Relaxed structures from a DFT study of CoCp2 adsorbed on Ir(111), with a quarter layer of O in fcc hollows (2×2)

They can include metastable forms and reference structures, such as a clean host or a free molecule. Learned potentials proposed many of the starting structures, and made any amorphous part.

A slab (C10CoH10Ir64O4), relaxed in r2SCAN+rVV10 with the first 32 atoms held:
89
Lattice="10.8437 0 0 -5.4218 9.3909 0 0 0 29" pbc="T T F"
Ir 0 1.565 5
Ir 2.711 1.565 5
Ir 5.422 1.565 5
Ir 8.133 1.565 5
Ir -1.355 3.913 5
Ir 1.355 3.913 5
Ir 4.066 3.913 5
Ir 6.777 3.913 5
Ir -2.711 6.261 5
Ir 0 6.261 5
Ir 2.711 6.261 5
Ir 5.422 6.261 5
Ir -4.066 8.608 5
Ir -1.355 8.608 5
Ir 1.355 8.608 5
Ir 4.066 8.608 5
Ir 1.355 0.783 7.213
Ir 4.066 0.783 7.213
Ir 6.777 0.783 7.213
Ir 9.488 0.783 7.213
Ir 0 3.13 7.213
Ir 2.711 3.13 7.213
Ir 5.422 3.13 7.213
Ir 8.133 3.13 7.213
Ir -1.355 5.478 7.213
Ir 1.355 5.478 7.213
Ir 4.066 5.478 7.213
Ir 6.777 5.478 7.213
Ir -2.711 7.826 7.213
Ir 0 7.826 7.213
Ir 2.711 7.826 7.213
Ir 5.422 7.826 7.213
Ir -1.352 2.349 9.385
Ir 1.361 2.346 9.403
Ir 6.779 2.347 9.404
Ir 4.069 2.352 9.389
Ir -2.705 4.692 9.38
Ir 0 4.691 9.382
Ir 2.72 4.69 9.384
Ir 5.421 4.691 9.39
Ir -4.062 7.043 9.384
Ir -1.35 7.041 9.405
Ir 1.361 7.044 9.384
Ir 4.07 7.039 9.403
Ir -5.415 9.386 9.38
Ir -2.71 9.386 9.382
Ir 0.007 9.388 9.379
Ir 2.712 9.387 9.384
Ir 0.048 1.593 11.633
Ir 2.65 1.589 11.623
Ir 5.475 1.589 11.62
Ir 8.08 1.595 11.638
Ir 6.781 3.849 11.627
Ir -1.357 3.913 11.562
Ir 1.342 3.851 11.619
Ir 4.065 3.913 11.605
Ir -2.649 6.295 11.631
Ir -0.05 6.291 11.636
Ir 2.758 6.297 11.62
Ir 5.366 6.3 11.629
Ir -1.354 8.548 11.632
Ir -4.065 8.606 11.562
Ir 1.355 8.608 11.561
Ir 4.066 8.551 11.634
O 6.787 5.485 12.843
O 4.06 0.782 12.862
O 9.487 0.783 12.861
O 1.359 5.472 12.865
H 2.89 3.391 13.978
C 3.836 3.848 14.233
H 5.157 2.07 14.536
H 3.254 5.982 14.575
C 5.007 3.132 14.654
C 3.996 5.205 14.677
C 5.917 4.061 15.229
C 5.293 5.34 15.243
H 6.907 3.832 15.592
H 5.727 6.254 15.618
Co 4.2 4.002 16.301
H 1.544 3.22 16.606
H 3.494 1.432 17.095
C 2.451 3.406 17.161
C 3.486 2.462 17.416
H 2.328 5.595 17.602
C 2.872 4.666 17.683
C 4.537 3.133 18.116
C 4.153 4.493 18.288
H 5.474 2.693 18.421
H 4.747 5.268 18.748

A slab (C10CoH10Ir64O4), relaxed in r2SCAN+rVV10 with the first 32 atoms held:
89
Lattice="10.8437 0 0 -5.4218 9.3909 0 0 0 29" pbc="T T F"
Ir 0 1.565 5
Ir 2.711 1.565 5
Ir 5.422 1.565 5
Ir 8.133 1.565 5
Ir -1.355 3.913 5
Ir 1.355 3.913 5
Ir 4.066 3.913 5
Ir 6.777 3.913 5
Ir -2.711 6.261 5
Ir 0 6.261 5
Ir 2.711 6.261 5
Ir 5.422 6.261 5
Ir -4.066 8.608 5
Ir -1.355 8.608 5
Ir 1.355 8.608 5
Ir 4.066 8.608 5
Ir 1.355 0.783 7.213
Ir 4.066 0.783 7.213
Ir 6.777 0.783 7.213
Ir 9.488 0.783 7.213
Ir 0 3.13 7.213
Ir 2.711 3.13 7.213
Ir 5.422 3.13 7.213
Ir 8.133 3.13 7.213
Ir -1.355 5.478 7.213
Ir 1.355 5.478 7.213
Ir 4.066 5.478 7.213
Ir 6.777 5.478 7.213
Ir -2.711 7.826 7.213
Ir 0 7.826 7.213
Ir 2.711 7.826 7.213
Ir 5.422 7.826 7.213
Ir -1.352 2.348 9.385
Ir 1.361 2.346 9.404
Ir 6.779 2.346 9.404
Ir 4.069 2.352 9.389
Ir -2.705 4.691 9.38
Ir 0 4.691 9.383
Ir 2.72 4.689 9.385
Ir 5.422 4.691 9.39
Ir -4.062 7.043 9.384
Ir -1.35 7.041 9.405
Ir 1.36 7.044 9.384
Ir 4.07 7.039 9.404
Ir -5.415 9.386 9.38
Ir -2.71 9.386 9.382
Ir 0.007 9.388 9.379
Ir 2.712 9.387 9.384
Ir 0.048 1.593 11.633
Ir 2.651 1.588 11.623
Ir 5.476 1.588 11.619
Ir 8.081 1.595 11.637
Ir 6.782 3.849 11.627
Ir -1.357 3.913 11.561
Ir 1.344 3.851 11.62
Ir 4.066 3.912 11.604
Ir -2.649 6.295 11.63
Ir -0.049 6.29 11.636
Ir 2.759 6.297 11.621
Ir 5.366 6.299 11.629
Ir -1.354 8.549 11.632
Ir -4.065 8.606 11.562
Ir 1.355 8.608 11.561
Ir 4.066 8.551 11.634
O 6.788 5.486 12.843
O 4.06 0.782 12.862
O 9.487 0.782 12.861
O 1.359 5.473 12.865
H 2.902 3.357 13.995
C 3.844 3.822 14.25
H 5.19 2.058 14.524
C 5.03 3.117 14.648
H 3.246 5.949 14.6
C 3.998 5.179 14.691
C 5.937 4.054 15.214
C 5.3 5.326 15.241
H 6.935 3.835 15.561
H 5.73 6.244 15.611
Co 4.238 3.971 16.309
H 1.677 2.926 16.641
H 3.802 1.377 17.204
C 2.556 3.231 17.188
C 3.683 2.413 17.483
H 2.2 5.409 17.542
C 2.838 4.547 17.66
C 4.652 3.216 18.161
C 4.128 4.534 18.273
H 5.626 2.889 18.488
H 4.634 5.384 18.702
